First-principles data

* Al1 H5 K2 in P4/mmm, No. 123: PBEsol bulk modulus B$_{0}$ 22 GPa
* Al2 As2 Ga1 Sb1 in Cm, No. 8: PBEsol (remark: doubtful) ε$_{s}$ 13.9
* Ir1 La1 Zn1 in P$\bar{6}$m2, No. 187, +2.4% uniaxial strain along [1-100], other dimensions held: r²SCAN wavenumber of the lowest-lying optical phonon at the Brillouin zone centre (negative if imaginary) 60.37 cm^-1
* In2 Li1 Pd1 in Fm$\bar{3}$m, No. 225: PBEsol+SOC theoretical VBM–CBM gap 0.00 eV
* S2 Se1 Te1 Zn4 in R3m, No. 160: PBEsol theoretical VBM–CBM gap 0.00 eV
* Os1 S1 Sb1 in P2$_{1}$/c, No. 14: r²SCAN average Os-site bond length (3 nearest neighbors) 2.364 angstrom
* Al5As2Sb3 in R3m: evGW@r²SCAN theoretical minimum direct energy gap 1.741 eV
* Be1 I4 Zn1 in I222, No. 23: PBEsol+D3(BJ) (remark: doubtful: it includes the strain energy of another functional's geometry) formation energy from the elements -0.86 eV atom⁻¹
* In1 Ti3 Zn2 in P4/mmm, No. 123: PBEsol elastic constant C$_{33}$ 164.0 GPa, elastic constant C$_{44}$ 95.36 GPa, Poisson's ratio (Hill) 0.298, longitudinal wave velocity of the polycrystalline aggregate 5.336 km s⁻¹, transverse acoustic velocity v$_{T}$ in polycrystalline form 2.864 km s⁻¹, Θ$_{D}$ (elastic) 377.6 K
* Rb2Li2SnO4 in C2/m: PBEsol ε$_{s}$ 11.0
* Ag1 Mg1 Se4 Zn2 in I$\bar{4}$2m, No. 121: WC (remark: doubtful: the average over energy may be far from the value at the Fermi level itself, and can even change the other way) D(E) averaged from about 0.2 eV below to about 0.2 eV above E$_{F}$ 0.569 states/eV per atom
* La7GaO12 in P1: r²SCAN conduction-band effective mass 0.67 m_0
* Ca1 Cu1 Si1 Y1 in F$\bar{4}$3m, No. 216: HSEsol wavenumber of the lowest-lying optical phonon at the Brillouin zone centre (negative if imaginary) 96.90 cm^-1
* B1 PbS: HISS theoretical VBM–CBM gap 1.16 eV [experiment: band gap 0.41 eV (bulk)]
* Ca2 O8 Sn1 Ti2 in C2/m, No. 12: PBEsol bulk modulus B$_{0}$ 129 GPa
* Ge7 Si1 Sn4 in P3m1, No. 156, -3% biaxial strain in the (0001) plane: MACE-MPA-0 (machine-learned potential) V/N 25.8 Å3/atom
* Pt1 S2 Se1 Sn1 Te1 in C2/m, No. 12, +1.2% uniaxial strain along [010]: LDA theoretical minimum direct energy gap 0.510 eV
* C1 F3 Hf4 in Pm$\bar{3}$m, No. 221: PBEsol D(E) averaged from about 0.2 eV below to about 0.2 eV above E$_{F}$ 0.559 states/eV per atom
* LiSr2AsO in P4/mmm: PBEsol V/N 20.6 Å3/atom
* Al3 In2 P5 in Imm2, No. 44: PET-MAD-S 1.6 (machine-learned potential) bulk modulus B$_{0}$ 73 GPa
* RbKNaRhH6 in P3m1: MACE-MPA-0 (machine-learned potential) V/N 17.0 Å3/atom
* Co1 Ni2 Pd1 in R$\bar{3}$m, No. 166: PET-OMat-S (machine-learned potential) wavenumber of the lowest-lying optical phonon at the Brillouin zone centre (negative if imaginary) 78.15 cm^-1
* Hf2CrMn3 in R-3m, +1.5% uniaxial strain along [1-100], other dimensions held: PBEsol D(E) averaged from about 0.2 eV below to about 0.2 eV above E$_{F}$ 0.937 states/eV per atom, spin polarisation near the Fermi level 34.37 %, largest atomic spin magnetic moment 1.076 μ_B, energy relative to the unstrained structure 2.643 meV/atom, uniaxial stress σ (positive in tension) 4.064 GPa
* C2 Fe3 Ni3 Zn2 in Fmmm, No. 69: LDA theoretical VBM–CBM gap 0.00 eV
* Ag1 Ca1 Pd1 Si2 in I$\bar{4}$m2, No. 119: r²SCAN out-of-plane (c-axis) ρλ product 9.040 10⁻¹⁶ Ω m²
* CdZn2S3 in I-4m2, +3% biaxial strain in the (001) plane, other dimensions held: r²SCAN energy relative to the unstrained structure 16.32 meV/atom, mean biaxial stress (tension positive) 4.028 GPa
* Ga2 Mg1 Sr1 in R3m, No. 160: r²SCAN density 3.997 g/cm^3, mean NN distance 2.800 angstrom, length of lattice vector a 4.378 angstrom, lattice parameter c 18.87 angstrom, average Ga-site bond length (6 nearest neighbors) 2.764 angstrom
* Al3 Fe4 In3 Mn2 in I4/mmm, No. 139: mBEEF magnetic moment per atom 1.40 μB per atom
* Mg2 Pd3 Sn1 in P$\bar{3}$m1, No. 164: LDA (VWN) theoretical VBM–CBM gap 0.00 eV
* As2 W1 in P$\bar{6}$m2, No. 187: BEEF-vdW V/N 19.7 Å3/atom
* Rb2YbCl4 in I4/mmm: r²SCAN density 3.437 g/cm^3, mean NN distance 2.837 angstrom, length of lattice vector a 5.329 angstrom, lattice parameter c 16.53 angstrom, average Rb-site bond length (9 nearest neighbors) 3.615 angstrom
* CrB-type YGe: AM05 V/N 22.1 Å3/atom